Computed values

Ge(100)-(2×1), with one H on each dimer atom versus amorphous SiO2 with 4.1 OH per nm², initial uptake of Ge2H6 with no inhibitor, precursor at 10 Pa by transition-state theory on HSE06-D3(BJ)//r²SCAN+rVV10 (no better than guessing on published processes) (remark: r2SCAN+rVV10 missed its lab check on sticking probabilities; first steps on ideal surfaces, not a film's selectivity; one patch of a glass that a learned potential made; the slab has a lower form; this approach missed its lab check on selectivity; uptake on H-terminated Ge may be too low) => base-10 logarithm of the ratio of uptake rates on H-passivated Ge versus SiO2 at 400 °C 0.4, base-10 logarithm of the ratio of uptake rates on H-passivated Ge versus SiO2 at 500 °C 0.4, base-10 logarithm of the ratio of uptake rates on H-passivated Ge versus SiO2 at 600 °C 0.4